formula & case & theory & ECN of Lu & average bond distance of Lu to its bonded neighbors [Å] & ECN of Hf & average bond distance of Hf to its bonded neighbors [Å] & ECN of Zr & average bond distance of Zr to its bonded neighbors [Å] \\
\hline
lutetium-doped Hf0.5Zr0.5O2 in the polar Pca2_1 phase, Lu on 6.25% of cation sites with compensating V_O on 1.56% of O sites & (001) film, 0% biaxial strain, one Hf15Zr15Lu2O63 SQS & r2SCAN+rVV10 & 6.3 & 2.217 & 6.7 & 2.131 & 6.6 & 2.142 \\